Computed values

formula & space group & system & theory & remark & result \\
\hline
CsGaSb4 & Pnma & (013) surface & r2SCAN+rVV10 & - & surface formation energy 0.56 J/m² \\
Ca6La6ScGa6Al6Hf6SbO48 & R-3 & - & r2SCAN & - & calculated E$_{g}$^dir 2.44 eV \\
Tl$_{2}$GeTe$_{3}$ & P2$_{1}$/c, monoclinic & temperature: 300 & Boltzmann equation in PET-MAD, on a structure that the potential relaxed and DFT didn't & - & mean relative phonon linewidth at 300 K (BTE, machine-learning potential) 9.15 % \\
HgGe2O5 & C2/c & (001) surface & r2SCAN & - & surface formation energy 0.79 J/m² \\
Ta$_{2}$Se & P4/nmm, tetragonal & - & optB86b-vdW & - & formation energy -0.46 eV atom⁻¹ \\
(01$\bar{1}$3) Mg$_{2}$GaSbTe$_{2}$ surface & P3m1, trigonal & - & r2SCAN+rVV10 & - & surface formation energy 0.56 J/m² \\
Ge4MoO11 & P-1 & - & HSE06 & - & calculated bandgap 3.27 eV \\
Pr$_{2}$Fe$_{2}$O$_{3}$S$_{2}$ & I4/mmm, tetragonal & - & r2SCAN & 4f levels left out & calculated bandgap 0.61 eV \\
MnSnSiO$_{6}$ & P312, trigonal & - & r2SCAN+U & - & K$_{0}$ 245 GPa \\
Cu$_{3}$SiO$_{4}$ & I$\bar{4}$2m, tetragonal & - & r2SCAN, with a whole hole & - & cross-section σ at the first oxygen K-edge NEXAFS peak with a full 1s hole 0.935 Mb; O K-edge first-peak energy with a full core hole 536.4 eV; energy of the first inflection in the oxygen K-edge XANES in the full core-hole (FCH) approximation 530.1 eV; position of the most intense feature in the oxygen K-edge spectrum calculated with a full 1s hole 538.6 eV \\
La$_{2}$Bi$_{3}$Te & P4mm, tetragonal & - & r2SCAN+rVV10 & the magnetic order is undecided & total magnetic moment per atom 0.00 μB per atom \\
(111) antifluorite diberyllium boride surface & Fm$\bar{3}$m, cubic & - & PBEsol & - & surface formation energy 2.06 J/m² \\
LaBiO$_{4}$ & Cmc2$_{1}$, orthorhombic & - & G0W0 with spin-orbit coupling & - & calculated bandgap 2.64 eV \\
BaSbO3 & R-3 & (01-15) surface & r2SCAN & perhaps lowered by a distortion & surface formation energy 0.35 J/m² \\
GeNbCl5F3 & P-1 & - & HSE06 & - & calculated E$_{g}$^dir 2.94 eV \\
TiTaO$_{4}$ & P$\bar{4}$2$_{1}$m, tetragonal & - & r2SCAN+U & - & highest magnetic moment on any atom 0.69 μ_B; saturation magnetisation μ_0M_s 0.00 T; energetic preference for ferromagnetism over the lowest-lying alternative ordering -3 meV per magnetic atom \\
(21$\bar{3}$0) ordered Mg$_{0.25}$Zn$_{0.75}$O surface & P6$_{3}$mc, hexagonal & - & r2SCAN & - & surface formation energy 1.24 J/m² \\
orthorhombic perovskite CaVO$_{3}$ & - & - & r2SCAN & - & lowest principal plasma energy 2.04 eV; intermediate-to-maximum principal plasma frequency ratio 0.86; solar absorptance of a flat surface 70 %; visible light transmission (VLT) at 10 nm film thickness 93 %; −Re(ε)/Im(ε) at a wavelength of 633 nm 0.00; R(633 nm) 11 % \\
(114) Sr$_{21}$Nd$_{6}$O$_{26}$ surface & I4/mmm, tetragonal & - & r2SCAN & - & surface formation energy 0.69 J/m² \\
BeS (beryllium sulfide) & P6$_{3}$mc, hexagonal & - & r2SCAN & - & total magnetic moment per atom 0.00 μB per atom \\
scandium aluminate perovskite & - & - & r2SCAN & - & formation energy -3.57 eV atom⁻¹ \\
BaNiO3 & P63cm & - & r2SCAN & - & total magnetic moment per atom 0.00 μB per atom \\
Sr$_{3}$Pd$_{2}$Cu & P$\bar{3}$m1, trigonal & - & r2SCAN & - & formation energy -0.34 eV atom⁻¹ \\
FeTi$_{2}$TaO$_{8}$ & Cmmm, orthorhombic & - & r2SCAN+U & - & atomic volume 10.8 Å3/atom \\
(001) α-PbO2-type magnesium fluoride surface & - & - & r2SCAN & - & surface formation energy 0.90 J/m² \\
(110) Pd$_{3}$CuZn$_{5}$ surface & C2/m, monoclinic & alternative termination & r2SCAN & - & surface formation energy 1.24 J/m² \\
UCo & I213 & - & r2SCAN, quasi-harmonic to first order & - & mean linear thermal expansion coefficient at 300 K from r2SCAN 8.8 ppm/K; average linear thermal expansion coefficient from 300 to 1000 K calculated with r2SCAN 9.0 ppm/K; thermodynamic Gruneisen parameter γ$_{th}$ at T = 300 K from the r2SCAN meta-GGA 2.07; thermal pressure coefficient αK_T at 300 K calculated with r²SCAN 5.54 MPa/K \\
Ba$_{2}$MgB$_{3}$C$_{3}$O$_{9}$N$_{3}$ & R3, rhombohedral & - & HSE06 & - & atomic volume 11.6 Å3/atom \\
CdBeS2 & I-42d & - & HSE06 & - & calculated bandgap 3.55 eV \\
Li2MnSi2O6 & Fdd2 & - & r2SCAN+U & - & atomic volume 11.5 Å3/atom \\
HgMoAsPSe$_{2}$ & P3m1, trigonal & gap: HSE06, wavelength: 954, thickness: 500 & r2SCAN+rVV10 & - & calculated Kane energy parameter of the lowest vertical band-to-band transition 0.42 eV \\
OsTeSe & P213 & element: Te & r2SCAN+rVV10, harmonic & - & lowest Γ-point optical phonon frequency (r2SCAN, negative if imaginary) 110 1/cm; highest q = 0 phonon frequency from the analytic part of the r2SCAN dynamical matrix 241 1/cm; lowest cell-doubling phonon frequency (r2SCAN, negative if imaginary) 73 1/cm; largest-magnitude imaginary frequency in the r2SCAN phonon spectrum (shown as negative, 0 if none) 0 1/cm; highest r2SCAN phonon frequency 247 1/cm; mode-averaged phonon frequency ω$_{avg}$ from the r2SCAN meta-GGA 179 1/cm \\